DFT results

compound & case & theory & remark & areal density of contacts from the film's H to the electrode's Ir [per nm²] & shortest length of contacts from the film's H to the electrode's Ir [Å] & mean length of contacts from the film's H to the electrode's Ir [Å] & areal density of contacts from the film's O to the electrode's Ir [per nm²] & shortest length of contacts from the film's O to the electrode's Ir [Å] & mean length of contacts from the film's O to the electrode's Ir [Å] \\
\hline
a shorted capacitor of polar (Pca21) Hf0.5Zr0.5O2 (111) between Ir(111) electrodes & 6 cation planes thick, ordered alloy, fcc Ir strained to fit the film, abrupt single-domain model, polarization counted from cubic fluorite, with 1/2 H added for each outermost cation at its top interface, polarized away from the top interface, at the interface that the polarization points away from & r2SCAN+rVV10 & not checked against measurements & 4.4 & 1.58 & 1.59 & 6.6 & 2.00 & 2.10 \\